Within RPBE, C diffusion along the Σ7 (21-30)[0001] symmetric tilt grain boundary in hcp Ru (remark: the same calculation in r2SCAN missed its lab check) is found to have an activation energy including any defect formation (along [0001]) of 0.68 eV, an activation energy including any defect formation (along [4-510]) of 1.68 eV, an activation energy in the easiest direction minus the bulk's of -0.72 eV and an activation energy in the easiest direction minus the bulk's, plus the segregation energy of -1.85 eV.
Ta diffusion along the fcc Rh Σ3[1-10](112) STGB was studied in GGA-PBEsol (remark: the same calculation in r2SCAN missed its lab check), where its activation energy including any defect formation (along [1-10]) equals 2.85 eV, its activation energy including any defect formation (along [11-1]) equals 2.98 eV, its activation energy in the easiest direction minus the bulk's equals -1.20 eV and its activation energy in the easiest direction minus the bulk's, plus the segregation energy equals -1.31 eV.